First-principles data

Within r2SCAN meta-GGA, Ba on Hf's site in HfZrO4 [P-1] (an ordered alloy) is found to have a minimum Ba–O interatomic distance in charge state 0 of 2.37 angstrom, an off-center distance of the Ba dopant, charge state 0 of 0.65 angstrom, a minimum Ba–O interatomic distance in charge state -1 of 2.37 angstrom, an off-center distance of the Ba dopant, charge state -1 of 0.39 angstrom, a minimum Ba–O interatomic distance in charge state -2 of 2.33 angstrom and an off-center distance of the Ba dopant, charge state -2 of 0.24 angstrom.